Simulation summary

formula, symmetry, system, method, result
Mn4Co2SiGe, P-4m2, -, LDA, mean density of states in a window of roughly ±0.2 eV centred on EF 0.806 states/eV per atom; spin polarisation near the Fermi level 92.04 %; maximum spin magnetic moment on a single atom 2.505 μ_B
hexagonal InGeP, P6_3mc, "(11-20) biaxial strain, ε = -1.5%", PBEsol, mean density of states in a window of roughly ±0.2 eV centred on EF 0.412 states/eV per atom; mean biaxial stress (tension positive) -0.774 GPa